an isolated pair of neutral In and Bi atoms, lowest electronic state found, positive if the Bi end is positive by scalar-relativistic r2SCAN -> dipole moment (0.4 Å apart) -1.39 D, dipole moment (0.45 Å apart) 3.65 D, dipole moment (0.5 Å apart) 3.23 D, dipole moment (0.6 Å apart) 1.40 D, dipole moment (0.7 Å apart) 0.56 D, dipole moment (0.8 Å apart) 1.44 D
Rh substitutional at the W site of freestanding single-layer 2H-WS2 by DFT-HSE06 (remark: such sites, shapes and spins missed their lab check) -> net spin moment (charge -2) 1 μB, distance from the Rh atom to its nearest neighbour, S (charge -2) 2.29 Å, Bader charge of the Rh atom (charge -2) 0.33 e
gas-phase reaction IrH(PF3)4 → Ir(PF3)4 + H by r2SCAN-D4//PBE0-D3(BJ) (remark: not checked against measurements) -> bond dissociation enthalpy at 298 K 337.3 kJ/mol
CO on aminated monoclinic HfO2(001) bearing 3.8 nm⁻² bridging NH2 and 3.8 nm⁻² bridging OH, associative (non-dissociative) adsorption at 0.95 nm⁻² by rev-vdW-DF2//r2SCAN+rVV10 (remark: not checked against measurements; the surface is metastable, as it has a lower form) -> adsorption energy (negative if bound) -0.38 eV
single gas-phase pair of neutral Rb and Os atoms, most stable electronic state found, E = 0 for the dissociated atoms by scalar-relativistic PBE0 (remark: not checked against measurements; lacks spin-orbit coupling, which matters here) -> interaction energy (1.8 Å apart) 5.619 eV, interaction energy (2 Å apart) 2.176 eV, interaction energy (2.2 Å apart) 0.386 eV, interaction energy (2.4 Å apart) -0.511 eV, interaction energy (2.6 Å apart) -1.017 eV
4H-SiC (P63mc), H–C defect pair (H_i–C_i), 4H polytype, charge +1, Cs symmetry, local vibrational mode: the 6th highest of 6, in a phonon gap by DFT-r2SCAN (remark: its lab check passed, but had no case like this) -> harmonic wavenumber 648 cm-1
gas-phase dissociative electron attachment e⁻ + GeMe3(OSiH3) → GeMe2(OSiH3) + CH3⁻ by ωB97M-V//ωB97X-D3(BJ) (remark: not checked against measurements) -> thermochemical threshold energy at 0 K 3.39 eV
Al3Sc (Pm-3m), Ni diffusion by exchange with a vacancy, Al-site species + V_Al pair, chemical-potential range cut off by elemental precipitation or spontaneous vacancies, stability against other compounds not imposed by optB86b-vdW on r2SCAN geometries (remark: the same calculation in r2SCAN missed its lab check; diffusion in real samples may be far faster) -> activation energy of diffusion with equilibrium vacancies (Al-rich) 2.74 eV, activation energy of diffusion with equilibrium vacancies (Sc-rich) 2.10 eV